Simulation summary

We ran HSE06 on r2SCAN geometries on a Zn atom (bonded to 4 O at 1.90 to 2.07 Å) in amorphous InGaZnO_x (In/Ga/Zn molar ratio 1/3/2) (defect-free, quenched sample 2) (remark: such values missed their lab check; a learned potential made the glass) and found that its quadrupole coupling C_Q of ⁶⁷Zn is -22.6 MHz.
We ran r²SCAN on an O atom (bonded to 2 In and 1 Ga; 3.07 Å from the defect) at interstitial H (charge +1; as a hydroxyl; nearest metals Zn at 2.6 Å, In at 2.6 Å, In at 2.7 Å, Ga at 3.4 Å and Ga at 3.4 Å) in a-InGaZnO4 obtained at a quenching rate of 270 K ps⁻¹ (remark: such values missed their lab check; a learned potential made the glass) and found that its quadrupole coupling C_Q of ¹⁷O is 5.51 MHz and its field-gradient asymmetry η is 0.13.
We ran RPBE//r2SCAN+rVV10 on the reaction O-Si(SiCl3)Cl2* + H → O-Si(SiCl3)Cl* + HCl (ligand's removal by a hydrogen atom; following O-H* + Si2Cl6 → O-Si(SiCl3)Cl2* + HCl; the grafted Si is bonded to one O of the surface; SiCl3 = trichlorosilyl) on α-cristobalite SiO2(101) with 4.9 single silanols per nm² (1.63 nm² cell) (remark: not checked against measurements) and found that its adsorption energy before reaction (negative if bound) is 0.05 eV, its reaction energy (from the separated reactants to the separated products) is -0.07 eV, its reaction energy (from the separated reactants to the adsorbed products, before desorption) is -0.16 eV and its desorption energy of the gaseous product is 0.09 eV.
We ran optB88-vdW//rev-vdW-DF2 on BH3(ads) → BH2(ads) + H(ads) on Mo(110) at an O precoverage of 10.7 nm⁻² (1.12 nm² cell) (remark: the same calculation in rev-vdW-DF2 missed its lab check on clean surfaces' barriers; the layer has a lower arrangement that the search missed; the barrier may be far too high, as the path may not begin at the reactant's lowest pose; the layer rearranges into a higher form than its reference, and a lower one may exist; the barrier may be too low, as DFT didn't follow the whole path; any barrier to entering the layer is left out) and found that its energy of the transition state relative to the gas-phase reactant is -1.10 eV.
We ran transition-state theory on rev-vdW-DF2//r2SCAN+rVV10 on the reaction HfCp(NMe2)3 → C11H22HfN3* + H* (by C-H scission; HfCp(NMe2)3 = (cyclopentadienyl)tris(dimethylamido)hafnium) at a full inhibitor layer of N,N-dimethylaniline (bound by PhNMe2 → C8H10N* + ½ H2; 1.9 per nm²), less one molecule per cell, on clean Ru(0001) (1.57 nm² cell, gas at 10 Pa) (remark: not checked against measurements; with estimated vibrations) and found that its log10 of the rate constant of the reaction from the adsorbed state in s⁻¹ (250 °C) is 9.7, its log10 of the reverse rate constant in s⁻¹ (250 °C) is 5.7 and its log10 of the reaction probability per collision (250 °C) is -0.2.
We ran HSE06-D3(BJ)//r2SCAN+rVV10 on the reaction AlCl3(g) → AlCl2* + Cl* (dissociative adsorption) at two bonded surface atoms (bare Si and bare Si) on otherwise H-covered Si(110) (1.25 nm² cell) (remark: not checked against measurements) and found that its reaction energy (from the separated reactants to the product) is -2.32 eV.
When a bismuth dopant on a tungsten site in 2H-tungsten diselenide (No. 194) is calculated with r2SCAN+rVV10 with HSE06 band edges (remark: a charge may not be stable; this method missed its lab check), the highest stable charge is 1 e and the lowest stable charge is -2 e.
We ran ωB97M-V/SMD//B3LYP-D4 on the Si–Cl bond-breaking reaction in the aqueous acid hydrolysis of SiCl3-Cl by H3O⁺ (3 further explicit waters, etchant at 1 mol/L, associative path) (remark: this method missed its lab check; probably too high, as the hydronium must stay beside the bond) and found that its gas-phase electronic part of the Gibbs energy barrier at 25 °C is 91.0 kJ/mol, its continuum solvation part of the Gibbs energy barrier at 25 °C is -82.4 kJ/mol, its zero-point part of the Gibbs energy barrier at 25 °C is 13.0 kJ/mol, its thermal enthalpy part of the Gibbs energy barrier at 25 °C is -4.3 kJ/mol and its entropic (-TΔS) part of the Gibbs energy barrier at 25 °C is 62.9 kJ/mol.
When the cyclo[C(CH2CH3)(SiH3)CHCHCHCH](a) → cyclo[C(CH2CH3)(SiH2)CHCHCHCH](a) + H(a) step on a CoSi2(111) slab with Si termination is calculated with r2SCAN+rVV10//rev-vdW-DF2 (remark: the same calculation in rev-vdW-DF2 missed its lab check), the activation barrier from the adsorbed reactant is 0.05 eV and the energy of the transition state relative to the gas-phase reactant is -0.58 eV.
When a chromium dopant on an aluminum site in α-aluminium oxide (No. 167) (net spin 3 μB at charge 0 and 4 μB at charge -1) is calculated with HISS (remark: such values missed their lab check), the relaxation energy (charge 0, from the geometry of charge -1) is 1.72 eV, the Huang Rhys factor (charge 0, from the geometry of charge -1) is 24, the effective phonon energy (charge 0, along the 0/-1 configuration coordinate) is 66 meV, the relaxation energy (charge -1, from the geometry of charge 0) is 1.74 eV, the Huang Rhys factor (charge -1, from the geometry of charge 0) is 26 and the effective phonon energy (charge -1, along the 0/-1 configuration coordinate) is 61 meV.
We ran DD-r2SCAN + one-dimensional multiphonon theory with HSE06 coupling on an osmium dopant on a silicon site in β-silicon nitride (net spin 1 μB at charge +1 and 0 μB at charge 0) (remark: from an extrapolated curve; such values missed their lab check badly, and real capture can be far faster) and found that its direct multiphonon capture cross-section at 300 K (hole capture at charge 0) is 7.2e-23 cm².
We ran one-shot HSE06 on r2SCAN+rVV10 orbitals and geometries on a free-standing (011) slab of polar orthorhombic (Pca21) HfO2 with 8 cation layers (polar axis c, at -3% biaxial strain, bare) (remark: this method missed its lab check; it may have no barrier to the lower form; only metastable; the k-mesh can miss a band edge) and found that its ionisation energy (from the bulk band edge, polarization's positive face) is 7.35 eV and its ionisation energy (from the bulk band edge, polarization's negative face) is 8.88 eV.
When the F⁻ + Y channel in DEA to gaseous YF is calculated with ωB97M-V//ωB97X-D3(BJ) (remark: not checked against measurements; an atom's spin-orbit lowering may be too small), the thermochemical threshold energy at 0 K is 3.53 eV.
We ran rev-vdW-DF2 on Cl on an outer site of N in free-standing monolayer MoSi2N4 (remark: such values missed their lab check) and found that its transition level above valence band (0/-1) is 1.39 eV, its transition level below conduction band (0/-1) is 0.37 eV and its transition level relative to the vacuum level (0/-1) is -4.19 eV.
We ran HSE06 on near-interfacial oxygen vacancy in the Si4O5N2/Si(001) system (4.7 Å into the amorphous Si4O5N2 from interface 1, total charge 0, reaction: among the atoms of Si-Si + a free H atom, a step that forms Si-H) (remark: one path at one site in one model; a more direct path may be much lower; the start was held apart, and is no minimum; a doubtful saddle; no saddle lies above both ends; not checked against measurements) and found that its forward barrier is 0.00 eV.
When half-Heusler LiInSn (No. 216) is calculated with r2SCAN + Boltzmann transport with electron-phonon scattering (remark: this method missed its lab check; its Fermi surface is small, so slight doping could change this greatly; may not be converged), the phonon-limited resistivity at 295 K is 46.6 μΩ cm and the electron mean free path at 295 K, as ρλ over the phonon-limited resistivity is 44.1 nm.
We ran binary-encounter-Bethe (BEB) theory on Hartree-Fock orbitals with an ωB97M-V threshold on gaseous Ga(SiH3) (name: (silyl)gallium) (remark: not checked against measurements) and found that its peak total electron-impact ionization cross section is 8.66 Å² and its electron energy at the peak of the ionization cross section is 55 eV.
When the reaction Ti(HN(CH3)2)(NH2)* → Ti(NH2)* + HN(CH3)2* on N/Ti-terminated TiN(100) is calculated with rev-vdW-DF2 (remark: this method missed its lab check), the activation barrier from the adsorbed reactant is 0.98 eV.
When a germanium dopant on a zirconium site in baddeleyite (zirconium oxide) (charge -2) is calculated with r²SCAN, the Bader charge of Zr (mean over 2 atoms 3.6 Å from the defect's centre) is 2.67 e, the Bader charge of O (mean over 2 atoms 3.6 Å from the defect's centre, the lower in value of 2 sorts there) is -1.35 e, the Bader charge of O (one atom 3.6 Å from the defect's centre, the higher in value of 2 sorts there) is -1.31 e, the Bader charge of Zr (one atom 3.8 Å from the defect's centre) is 2.65 e, the Bader charge of Zr (one atom 4.1 Å from the defect's centre) is 2.65 e and the Bader charge of O (one atom 4.6 Å from the defect's centre) is -1.30 e.
When zb-Al0.75Sc0.25N:B with B on 12.5% of cation sites (stress-free, one quasi-random Al30Sc12B6N48 cell) is calculated with r2SCAN+rVV10 (remark: not checked against measurements), the lattice constant a is 4.427 Å.
When an O atom (bonded to 1 H at 0.97 Å and 2 Hf at 2.19 Å; bonded to the added H; 0.7 Å into the monoclinic HfO2 from the interface) at an O vacancy with added 2 H (charge +4; 1.6 Å into the monoclinic HfO2 from the interface) in a stack of monoclinic HfO2(001) on amorphous SiO2 is calculated with PBEsol ΔSCF on HSE06 geometries (remark: atoms' shifts narrowly missed their lab check; one small model of the interface; the passivant doesn't stay bonded at the defect), the core-level O 1s binding-energy shift (relative to the mean line inside the monoclinic HfO2 without the defect) is 2.72 eV, the initial-state part of the O 1s shift (relative to the mean line inside the monoclinic HfO2 without the defect) is 1.89 eV and the final-state (screening) part of the O 1s shift (relative to the mean line inside the monoclinic HfO2 without the defect) is 0.83 eV.
We ran r2SCAN + T-matrix on a phosphorus dopant on an oxygen site in magnesia (MgO) (No. 225) (charge -1) (remark: not checked against measurements; the defect's scattering is probably a little low; a weak resonance can come from the cell's size) and found that its resonant phonon-scattering frequency is 5.9 THz.
When N(CH3)2/C54-TiSi2(111) (Si-terminated, Si precoverage 8.8 nm⁻²) (1.36 nm² cell) is calculated with optB88-vdW//rev-vdW-DF2 (remark: the same calculation in rev-vdW-DF2 missed its lab check on clean surfaces), the formation energy (against CH4(g), NH3(g) and H2(g)) is 1.02 eV and the change in adsorption energy from the clean surface (positive if weaker) is 0.11 eV.
We ran harmonic transition-state theory on r2SCAN+rVV10//rev-vdW-DF2 on Al–N(CH3)2 bond scission in Al(N(CH3)2)2Cl* yielding Al(N(CH3)2)Cl* and N(CH3)2* on the Al/Ni-terminated NiAl(110) slab (remark: the same calculation in rev-vdW-DF2 missed its lab check on barriers; close to its periodic image, so may depend on the cell's size) and found that its log10 of the forward rate constant in s⁻¹ (200 °C) is 4.9, its log10 of the forward rate constant in s⁻¹ (300 °C) is 6.4, its log10 of the forward rate constant in s⁻¹ (400 °C) is 7.5, its log10 of the backward rate constant in s⁻¹ (300 °C, per site at unit coverages) is 10.2 and its log10 of the reaction probability per collision from the gas (300 °C) is 0.0.